Task: estimate the r²SCAN result for Zn8Pd3La3 (No. 71).
Answer: mean Bader charge on lanthanum atoms 1.45 e, mean Bader charge on palladium atoms -0.81 e and mean Bader charge on zinc atoms -0.24 e

Task: estimate the r2SCAN+U result for PuTl2RbCl6 (No. 14).
Answer: mean Bader charge on rubidium atoms 0.88 e, mean Bader charge on thallium atoms 0.77 e, mean Bader charge on plutonium atoms 2.07 e and mean Bader charge on chlorine atoms -0.75 e

Q: What does r2SCAN+rVV10 give for In2Ca3As4 (No. 15)?
A: The mean Bader charge on calcium atoms is 1.45 e, the mean Bader charge on indium atoms is 0.72 e and the mean Bader charge on arsenic atoms is -1.45 e.

Q: What does r2SCAN+rVV10 give for C8H9CoNO6 (No. 2)?
A: The mean Bader charge on nitrogen atoms is -1.22 e, the mean Bader charge on hydrogen atoms is 0.41 e, the mean Bader charge on cobalt atoms is 1.41 e, the mean Bader charge on carbon atoms is 0.46 e and the mean Bader charge on oxygen atoms is -1.26 e.

Task: estimate the r²SCAN result for Fe3Ir (R-3m).
Answer: mean Bader charge on iron atoms 0.34 e and mean Bader charge on iridium atoms -1.01 e

Task: estimate the r²SCAN result for MgCd2O3 (P-3m1).
Answer: mean Bader charge on magnesium atoms 1.75 e, mean Bader charge on cadmium atoms 1.23 e and mean Bader charge on oxygen atoms -1.41 e

Q: What does r2SCAN+rVV10 give for C30H14F10 (No. 2)?
A: The mean Bader charge on carbon atoms is 0.20 e, the mean Bader charge on hydrogen atoms is 0.06 e and the mean Bader charge on fluorine atoms is -0.67 e.

Task: estimate the r2SCAN+U result for CoHo2BaO5 (No. 62).
Answer: mean Bader charge on barium atoms 1.54 e, mean Bader charge on holmium atoms 2.14 e, mean Bader charge on cobalt atoms 1.26 e and mean Bader charge on oxygen atoms -1.42 e